Simulation summary

With DFT (PBEsol), we obtain for a (10-10) surface slab of Zn6Zr2Sc (approximately 13 Å in thickness, {11-20}-oriented in the parent hexagonal frame, lithium in place of the outermost zinc) a mean nearest-neighbor separation of 2.619 Å, a separation of the outermost nuclei along the surface normal of 11.90 Å and a first-neighbor distance from a substitutional site to the film's host atoms of 2.922 Å.
Calculations on a (100) surface slab of CaRbCsCl4 (approx. thickness 8 Å, Cd instead of the outermost Ca) with DFT (r2SCAN) yield a theoretical direct band gap of 4.200 eV.
With DFT (r2SCAN), we obtain for Mg substituting for In in TiAl3-type Pd3In [I4/mmm] (1 in 8) an a-axis length of 4.116 Å, a lattice constant c of 7.508 Å, an average distance from the dopant site to its 12 nearest neighbors of 2.809 Å and a volumetric strain based on volume per atom of -0.530 %.
Calculations on Ga4Cu2P2Se3S [C2] with hybrid DFT (HSE06) yield a Debye temperature from elastic constants of 338.3 K.
Calculations on Sc3Pt2Ga3 [P-62m] with MACE-MPA-0 (machine-learned potential) yield a second-order elastic constant C44 of 59.44 GPa, a ν_H of 0.312, a longitudinal sound speed in the polycrystalline material of 4.096 km s⁻¹, a polycrystalline shear wave velocity of 2.141 km s⁻¹ and a Debye temperature from elastic constants of 269.2 K.
With rVV10, we obtain for Al6ScZr [Fm-3m] (remark: doubtful: it includes the strain energy of another functional's geometry) a formation energy from the elements of -0.46 eV/atom.
Calculations on Co3RuLa2 [P6_3/mmc] with DFT (r2SCAN) yield a formation energy from the elements of 0.11 eV/atom.
With PBEsol+DMFT, we obtain for a neutral Ni vacancy in NiHfP [Pnma] (cell size N_atoms = 24) a largest paramagnetic-state d-shell local moment at long times of 0.044 μB and a maximum equal-time d-shell moment of 0.991 μB.
With r2SCAN+rVV10+SOC, we obtain for a neutral Au-on-Zn antisite in Sr2Au3ZnGa4 [P-4m2] (40-atom cell, from the pure elements) (remark: doubtful: it includes the strain energy of another functional's geometry) a formation energy of -0.54 eV.
Calculations on the (11-20) surface of CoNiSn4 [R-3m] (8.7 Å film) with hybrid DFT (HSE06) yield an electron work function of 4.66 eV.
With rVV10, we obtain for a substitutional Pd impurity at the Ge site in orthorhombic CuGeO3 [Pmma] (Pd doping level: 25%) (remark: not the ground state; doubtful: it relaxed to a cell whose proportions differ from the given one's by over 8%) a total spin magnetic moment of the cell of 0.517 μB and a maximum local spin moment of 0.375 μB.
With hybrid DFT (HSE06), we obtain for Ag5Cu4 [Fmm2] a theoretical energy band gap of 0.00 eV.
Calculations on the (11-20) surface of V2Mn3CoSi2 [R3m] (7.9 Å film) with DFT (PBEsol) (remark: doubtful) yield a net spin moment of 0.27 μB/atom.
With DFT (PBEsol), we obtain for the (100) surface plane of Pb5Se4Te [Immm] (film thickness 8.7 Å) a theoretical energy band gap of 0.64 eV.
Calculations on AuCa2P [Cm] with GW (G₀W₀@HSE06) yield a theoretical energy band gap of 1.06 eV.
With PET-OMAD-S (machine-learned potential), we obtain for Zr4BTe4 [C2/m] a mean atomic volume of 23.3 Å³/atom.
Calculations on InZn2Rh8Sc4Ge [C2/m] with hybrid DFT (HSE06) yield a mean atomic volume of 15.1 Å³/atom.
Calculations on a substitutional C impurity at the B site in Pt4BaB4 [I4/m] (1-in-12 replacement) with DFT (PBEsol) yield a ΔE_sub of 2.43 eV.
Calculations on a neutral Cl vacancy (next to 5 Li) in CrLi5Cl8 [Cmmm] (28-atom supercell, elemental reference states) with MS1 (remark: doubtful: it includes the strain energy of another functional's geometry) yield a formation energy of 3.00 eV.
Calculations on the (001) surface plane of FeRbS2 [C2/c] (film thickness 9.5 Å) with DFT-LDA yield a maximum local spin moment of 1.981 μB.
Calculations on a neutral Sc vacancy in Sc2LaMg9 [C2/m] (cell size N_atoms = 36) with DFT (PBEsol) yield a N(E) within ~0.4 eV of E_F of 0.864 states/eV per atom.
Calculations on a neutral Ir vacancy in Hf2TaIr [P4/mmm] (32-atom cell) with HSE03 yield a N(E) within ~0.4 eV of E_F of 0.742 states/eV per atom.
Calculations on Sb substituting for Mn in MnCo2Sn [Fm-3m] (1 in 8) with DFT (PBEsol) yield an a-axis length of 5.948 Å, an average distance from the dopant site to its 8 nearest neighbors of 2.567 Å and a volumetric strain based on volume per atom of 2.453 %.
With DFT (PBEsol), we obtain for a neutral Ti vacancy in Zr4TiNbN6 [P3m1] (48-atom cell) a N(E) within ~0.4 eV of E_F of 0.329 states/eV per atom.